Calculated properties

compound & space group & system & method & remark & result \\
\hline
HgBaAsH & P4/nmm & - & GGA-PBEsol & - & average DOS within approximately ±0.2 eV of the Fermi level 0.136 states/eV per atom \\
Ti-Sn compound Ti3Sn & Pm-3m & biaxially strained by +1.6% in the (001) plane & GGA-PBEsol & without LO-TO splitting & highest-frequency Γ mode without LO–TO splitting 264 cm^-1 \\
ordered Cd0.25Zn0.75Se0.25Te0.25S0.5 & Pmm2 & - & r²SCAN & doubtful & hole eff. mass (directional harmonic avg.) 0.319 m_e \\
Ta-Cu compound Ta2Cu & I4/mmm & cell parameters taken from Ta2Pt & revTPSS & - & average DOS within approximately ±0.2 eV of the Fermi level 0.805 states/eV per atom; Fermi-surface average of v_F 4.486 10⁵ m/s \\